Formula; Space group; Case; Theory; Remark; Defect formation enthalpy ΔHf [eV]
Sc5GaN6; C2/m; neutral N vacancy (site 2 of 2), 36-atom cell, from the pure elements; r2SCAN; -; 3.65
Rb2Cd2SSe2; C2/m; neutral sulfur antisite on the selenium site (S_{Se}), 28-atom cell, chemical potentials of the pure elements; PBEsol; -; -0.02
ZrNbSe2Te2; P2/m; neutral vacant tellurium site (Vac_{Te}), 24-atom cell, chemical potentials of the pure elements; HSE06+D3(BJ); doubtful: it includes the strain energy of another functional's geometry; 2.60
Hf2ZrTiS8; P3m1; neutral S vacancy (site 6 of 8), 36-atom cell, from the pure elements; r²SCAN+D3(BJ)-ATM; -; 1.78
In5Ga3TeSe7; Pm; neutral vacant selenium site (Vac_{Se}) (site 3 of 7), 32-atom cell, chemical potentials of the pure elements; r²SCAN+D3(BJ); -; 2.62
Ge6C; R3m; neutral vacant germanium site (Vac_{Ge}) (site 2 of 12), carbon-rich, 42 atoms/cell; PBEsol; -; 1.78
RbHg2F5 (rubidium mercury fluoride); Immm; neutral vacant rubidium site (Vac_{Rb}), 32-atom cell, chemical potentials of the pure elements; r2SCAN; -; 6.18
Zr-Mn-Ga compound ZrMnGa5; P4/mmm; neutral zirconium antisite on the gallium site (Zr_{Ga}) (11-fold site), 28-atom cell, chemical potentials of the pure elements; HSE06; doubtful: it includes the strain energy of another functional's geometry; 0.44